Within PBEsol, Tl2LiBiCl6 [P4/mmm] is found to have a frequency of the lowest Γ-point optical mode (negative values denote imaginary frequencies) of -25.39 1/cm.

Within CHGNet 0.3.0 (machine-learned potential), MgZn2O3 [P3m1] ((0001) biaxial strain, ε = -1%) is found to have a frequency of the lowest Γ-point optical mode (negative values denote imaginary frequencies) of 48.32 1/cm.

ordered Sn0.5Si0.5Se2 [P-3m1] was studied in MACE-MPA-0 (machine-learned potential), where its frequency of the lowest Γ-point optical mode (negative values denote imaginary frequencies) equals -38.65 1/cm.

Ce3HfO8 [C2/m] was studied in MACE-MPA-0+D3(BJ) (machine-learned potential), where its frequency of the lowest Γ-point optical mode (negative values denote imaginary frequencies) equals 48.81 1/cm.

A sheet of ZrNCl was studied in r2SCAN, where its frequency of the lowest Γ-point optical mode (negative values denote imaginary frequencies) equals 120.9 1/cm.

BeZnSe2 [I-42d] was studied in PBE, where its frequency of the lowest Γ-point optical mode (negative values denote imaginary frequencies) equals 85.21 1/cm, its direction-averaged optical dielectric constant equals 6.608, its directionally averaged long-wavelength refractive index equals 2.571 and its linear birefringence (e-ray index minus o-ray index) equals -0.040.

Within PET-OMAD-S (machine-learned potential), Pd2InBi [Pmn21] is found to have a frequency of the lowest Γ-point optical mode (negative values denote imaginary frequencies) of 61.79 1/cm.

ordered Ge0.375Si0.625 [Cmm2] (ε_[010] = +1.6%, uniaxial) was studied in Tersoff (force field), where its frequency of the lowest Γ-point optical mode (negative values denote imaginary frequencies) equals 173.7 1/cm.